tetragonal Co2Mn2SrGe3 (space group P4mm, #99) by r²SCAN (remark: not an altermagnet) => spin polarisation of a current along its best direction 0.00 %, largest altermagnetic splitting 0.00 eV, mean altermagnetic splitting 0.000 eV
cubic CrKTe2 (space group Fd-3m, #227) by r2SCAN+rVV10 => density 5.03 g/cm³, energy above competing phases 66 meV/atom, cohesive energy 3.16 eV/atom